chromium iron antimonide CrFeSb₄ (P2/m) by r2SCAN meta-GGA -> magnetic moment 0.00 μB/atom
strontium manganese indium selenide Sr₂MnInSe₅ (Cmc2₁) by r2SCAN+rVV10 -> magnetic moment 0.44 μB/atom
Ba-La-Mg-Co compound BaLaMg₂Co (P4/mmm) by r2SCAN meta-GGA -> magnetic moment 0.00 μB/atom
UIr2Si2 (I4/mmm) by r2SCAN meta-GGA -> magnetic moment 0.00 μB/atom
strontium lanthanum tungsten oxide Sr₂LaWO₆ (P1̄) by r2SCAN+U -> magnetic moment 0.00 μB/atom
Co₉Ge₄B₂ (I4̄2m) by r2SCAN meta-GGA -> magnetic moment 0.46 μB/atom
LiSr3RuO6 (R-3c) by r2SCAN meta-GGA -> magnetic moment 0.00 μB/atom
EuFeOSe (P4/nmm) by r2SCAN meta-GGA -> magnetic moment 0.75 μB/atom
iridium vanadium sulfide IrV₂S₆ (P1̄) by r2SCAN+rVV10 -> magnetic moment 0.00 μB/atom
silver niobium vanadium sulfide Ag₂NbVS₄ (P6̄m2) by r2SCAN meta-GGA -> magnetic moment 0.00 μB/atom
CaCu(SeO3)2 (C2/c) by r2SCAN meta-GGA -> magnetic moment 0.00 μB/atom
Cu₂CdTe₃O₈Cl₂ (P2/c) by r2SCAN+U+rVV10 -> magnetic moment 0.00 μB/atom
ThCo2P2 (P4/nmm) by r2SCAN meta-GGA -> magnetic moment 0.00 μB/atom
Ba3NiO5 (I4/mcm) by r2SCAN+U -> magnetic moment 0.44 μB/atom
cesium plutonium oxide CsPuO₄ (P2₁/c) by r2SCAN meta-GGA -> magnetic moment 0.00 μB/atom
Co-Zn-Ga compound Co₂ZnGa (I4/mmm) by r2SCAN meta-GGA -> magnetic moment 0.00 μB/atom